[r2SCAN+rVV10//rev-vdW-DF2] iPr-amd adsorbed on Ni-terminated δ-Ni2Si(100) (axes b < a < c), iPr-amd: N,N'-diisopropylacetamidinate (remark: the same calculation in rev-vdW-DF2 missed its lab check): formation energy referenced to gas-phase CH4, NH3 and H2 = 5.69 eV
[DFT-PBEsol] anatase TiO2 with 1 Ga for Ti and 1 interstitial Li in 8 formula units, lowest arrangement found, stress-free (remark: the same calculation in r2SCAN+rVV10 missed its lab check; these methods wrongly put other TiO2 phases below rutile): energy difference ΔE relative to the rutile structure = -83.4 meV per formula unit
[r2SCAN-D4//ωB97X-D3(BJ)] reactant complex of the gas-phase insertion Co(tmeda)Cl2 + SiCl2 → Co(SiCl3)(tmeda)Cl, quartet; tmeda: tetramethylethylenediamine (remark: not checked against measurements): relative enthalpy at 298 K (vs. separated reactants) = -73.5 kJ/mol
[ωB97M-V/SMD//B3LYP-D4] intermediate in the aqueous cleavage of the Si-Cl bond of SiCl(OH)2-Cl by acid hydrolysis with H3O⁺, 3 further explicit waters, etchant at 1 mol/L, associative path; at this point: adduct: Si(central)–Cl(leaving) Wiberg index = 0.81, central Si atomic charge (IAO) = 1.61 e, IAO charge on the leaving Cl = -0.39 e